Computed values

wolframite-type InVO$_4$ [P2/c], +1% isotropic strain within the (100) plane by PBE0 → calculated band gap 3.7 eV
LuPt3Ge [P4mm] by DFT-PBEsol → calculated band gap 0.0 eV
NaAuC$_2$ [P4/mmm], +1% isotropic strain within the (001) plane by DFT-r2SCAN → calculated band gap 1.4 eV
Ag$_5$SbO$_4$S [P4/nmm], using the Ag$_5$SbO$_4$Se cell parameters by DFT-PBEsol → calculated band gap 0.0 eV
In$_4$AlP$_4$Sb [Imm2], +3% isotropic strain within the (001) plane by WC → calculated band gap 0.2 eV
Ta2VO6 [P42/mnm], +3% biaxial strain in the (001) plane by DFT (LDA) (remark: not the ground state) → calculated band gap 0.0 eV
La$_2$AgAs$_2$O [C2/m], under uniaxial strain of -0.8% in the [001] direction by DFT-PBEsol (remark: doubtful: the gap is so narrow that the bands may be crossed or inverted) → calculated band gap 0.1 eV
C24H18N6 [P-1], at 0.5 GPa by SCAN+rVV10 → calculated band gap 0.3 eV
HfSSe [C2/m], under 1.5 GPa pressure by HSE06+D3(BJ) → calculated band gap 1.2 eV
Cs$_2$PtF$_6$ [P$\bar{3}$m1] by DFT-r2SCAN → calculated band gap 3.1 eV
PbCdSn4S6 [P2/m] by DFT-r2SCAN → calculated band gap 0.0 eV
In5AlAs2P4 [P1] by DFT-HSE06 → calculated band gap 1.5 eV
Ir$_3$PtAl$_4$ [P2/m] by MVS → calculated band gap 0.0 eV
C6H7FO3 [P1], at 4 GPa by HSE06+D3 → calculated band gap 6.8 eV
Ru$_2$CoPtNi$_2$ [P4mm], using the Fe$_2$CoPtNi$_2$ cell parameters by DFT-r2SCAN → calculated band gap 0.0 eV
LaAlS$_3$ [R$\bar{3}$c] by MN15 (remark: doubtful: the cells may differ in a second way, such as a distortion that only some of them made, so their differences needn't come from the stated change) → calculated band gap 4.1 eV